Within r²SCAN, the (110) surface of MgRuCoGe (space group F-43m) (6.3 Å film) (remark: doubtful: the cells may be in different spin or electronic states, so their differences needn't come from the stated change) is found to have a mean nearest-neighbour (NN) spacing of 2.507 angstrom, a slab thickness d between the centres of the outermost atoms of 5.194 angstrom and a smallest interatomic separation of 2.449 angstrom.
Within r²SCAN, C incorporated on the S sublattice in orthorhombic SSn (space group Pnma, orthorhombic) (sublattice concentration 1/16) is found to have an a-axis lattice constant of 10.99 angstrom, a b of 3.880 angstrom, a unit cell dimension c of 4.668 angstrom, a mean dopant–neighbour distance over the 3 closest atoms of 2.188 angstrom and a relative change in volume per atom of -3.018 %.
Within HSE06, AsNa3PSbSr3 (space group P-6, hexagonal) is found to have a V/N of 28 Å3/atom.
Within vdW-DF, a sheet of CoCrS2Br2 (space group P21/m) (2 layers) is found to have an ionization energy of 5.7 eV.
Within GGA-PBEsol, Ir3Se2Te4 (space group C2/m) is found to have an enthalpy of formation of -0.3 eV atom⁻¹.
Within HSE06, Co7Mn3 (space group P4/mmm, tetragonal) (remark: not the ground state) is found to have a computed band gap of 0.0 eV.
A neutral Cu vacancy (site 1 of 2) in Ti2RhPtCu2Al2 (space group P-4m2) (32-atom cell) was studied in r²SCAN+SOC, where its DOS near EF (about ±0.4 eV) equals 0.564 states/eV per atom.
the Ag2BBaSe4 (100) surface (space group I-42m, tetragonal) (thickness t = 10.2 Å) was studied in HISS (remark: doubtful: it includes the strain energy of another functional's geometry), where its surface energy σ equals 0.4 J m⁻².
P incorporated on the Te sublattice in ordered PbSe0.75Te0.25 (space group P4/mmm, tetragonal) (sublattice concentration 1/4) was studied in MACE-MPA-0 (machine-learned potential), where its substitution energy E_sub equals 1.4 eV.
the ordered Sr0.7Ca0.3 (100) surface (space group P-1, triclinic) (thickness t = 11.1 Å) was studied in v2-sregTM (remark: doubtful), where its DOS near EF (about ±0.2 eV) equals 1.454 states/eV per atom.
Within HSE06, Cl incorporated on the F sublattice in FH2K3 (space group I4/mmm, tetragonal) (sublattice concentration 1/9) is found to have a substitution energy E_sub of 1.6 eV.
Ba substituting for Sr in scheelite-type SrMoO4 (space group I41/a) (1 in 8) was studied in r²SCAN, where its substitution energy E_sub equals 0.2 eV.
Within HSE06, the Cs2O4U (100) surface (space group I4/mmm, tetragonal) (thickness t = 4.4 Å) is found to have a mean nearest-neighbour (NN) spacing of 2.280 angstrom, a slab thickness d between the centres of the outermost atoms of 2.642 angstrom and a smallest interatomic separation of 1.870 angstrom.
the Co5Mn6Ni (001) surface (space group Immm, orthorhombic) (thickness t = 6.0 Å) was studied in r²SCAN, where its work function φ equals 4.4 eV.
Within GGA-PBEsol, Sc2AsSb (space group P63/mmc) (remark: doubtful) is found to have a DOS near EF (about ±0.4 eV) of 0.300 states/eV per atom.
A neutral Sc vacancy (next to 4 Ag, 1 Al, 3 In and 6 Sc) in Ag2AlInSc4 (space group R-3m, rhombohedral) (cell size N_atoms = 32) was studied in r²SCAN+SOC, where its DOS near EF (about ±0.4 eV) equals 0.726 states/eV per atom.
Within DD-r²SCANH, Ba3FeO4 (space group R-3c, rhombohedral) is found to have a computed maximum gap around the Fermi energy of 3.728 eV, a computed gap between the highest occupied and lowest unoccupied levels of 3.728 eV and a largest local spin magnetic moment μ_spin of 3.379 Bohr magnetons.
Within r²SCAN, Co incorporated on the Al sublattice in chalcopyrite AgAlTe2 (sublattice concentration 1/8) is found to have a cell spin magnetic moment of 2 Bohr magnetons and a largest local spin magnetic moment μ_spin of 2.176 Bohr magnetons.
The (100) surface of Pd2Te2SeS (space group P21) (18.3 Å film) was studied in GGA-PBEsol, where its surface energy σ equals 0.4 J m⁻².
Within rigid-ion Morse (force field), Ca2O3Zn (space group Immm, orthorhombic) is found to have a bulk modulus of 128 GPa.
Within r²SCAN+rVV10, neutral Mg on the Nb site (site 2 of 2) in MgNb2O8Zr (space group C2, monoclinic) (24-atom host supercell, chemical potentials taken from the elemental phases) is found to have a defect formation enthalpy ΔHf of 8.3 eV.
Cr3Ru (space group P4/mmm, tetragonal) was studied in r²SCAN+rVV10 (remark: doubtful), where its computed band gap equals 0.0 eV. Experimentally, Cr3Ru (Cr3Si type, Pm-3n) has a band gap of 0 eV (a metal, no gap).
Mo2N4NbTi (space group P-6m2, hexagonal) was studied in r²SCAN, where its enthalpy of formation equals -1.0 eV atom⁻¹.
The (010) surface of Pb3CdSSe3 (space group Cm) (4.2 Å film) was studied in LDA, where its computed band gap equals 1.7 eV.
Within HSE06, Pb incorporated on the Ge sublattice (site 1 of 2) in GePd2 (space group P31m, trigonal) (sublattice concentration 1/9) is found to have a substitution energy E_sub of 1.7 eV.
BiCd2SbTl6 (space group Pm, monoclinic) was studied in GGA-PBEsol (remark: doubtful: the cell and its end members may not have kept one structure), where its Tl3CdBi–Tl3CdSb mixing energy (P21/m endmembers as reference) equals 1.283 meV atom⁻¹.
GaPtTi (space group P63/mmc, hexagonal) was studied in LDA, where its computed band gap equals 0.0 eV.
Ag3In5Sn (space group Cm, monoclinic) was studied in LDA, where its DOS near EF (about ±0.4 eV) equals 0.401 states/eV per atom.
Within r²SCAN+SOC, neutral Sb on the Sr site (site 1 of 2) in BiSb5Sr8 (space group I-4, tetragonal) (28-atom host supercell, chemical potentials taken from the elemental phases) (remark: doubtful: it includes the strain energy of another functional's geometry) is found to have a defect formation enthalpy ΔHf of 2.0 eV.
COScY (space group C2/m, monoclinic) was studied in GGA-PBEsol, where its computed band gap equals 0.2 eV.
CuPtScSn (space group F-43m, cubic) was studied in LDA, where its DOS near EF (about ±0.4 eV) equals 0.365 states/eV per atom.
Within SevenNet-l3i5 (machine-learned potential), the Ag2Ga4Sc3 (010) surface (space group C2/m, monoclinic) (thickness t = 8.8 Å) is found to have a surface energy σ of 1.1 J m⁻².